Calculated properties

Formula & System & Method & Remark & Result \\
\hline
interstitial O near the SiO$_{2}$/GaN(1$\bar{1}$00) interface & interface 1, 0.7 Å inside the a-SiO$_{2}$, the +2 charge state binding to 2 Ga and 1 Si, the -2 state to 1 Ga and 1 Si & DFT-HSE06 & one site in one model; this method missed its lab check & isotropic 14N hyperfine splitting constant of the atom bearing the most spin density, in the -1 charge state 36.5 MHz \\
•N≡Si2Ga dangling bond with an added H, near the interface of Si$_{3}$N$_{4}$ on polar-face Al$_{0.25}$Ga$_{0.75}$N & amorphous Si$_{3}$N$_{4}$ on Al$_{0.25}$Ga$_{0.75}$N(0001) (metal polarity), interface 1, 1.4 Å into the Si$_{3}$N$_{4}$ & DFT-HSE06 & one site in one model; the defect moves or rebonds away from this site; this method missed its lab check & isotropic 14N hyperfine splitting constant of the atom bearing the most spin density, in the +1 charge state 21.2 MHz \\
O vacancy with 2 N in place of 2 O beside it near the interface of monoclinic HfO2(001) on amorphous SiO2 & defect depth 0.7 Å from interface 1, host m-HfO$_{2}$ & DFT-HSE06 & one site in one model; involves a charge at which two N have bonded as N2 or its anion; the defect moves or rebonds away from this site; this method missed its lab check & isotropic 14N hyperfine splitting constant of the atom bearing the most spin density, in the +5 charge state 47.3 MHz \\
N replacing O near the interface of an amorphous HfO$_{2}$ layer on amorphous InGa$_{3}$Zn$_{2}$O$_{8}$ & 0.1 Å deep in the a-InGa$_{3}$Zn$_{2}$O$_{8}$ layer measured from interface 1, bonded to 2 Hf and 1 In & DFT-HSE06 & one site in one model; this method missed its lab check & isotropic 14N hyperfine splitting constant of the atom bearing the most spin density, in the 0 charge state 22.6 MHz \\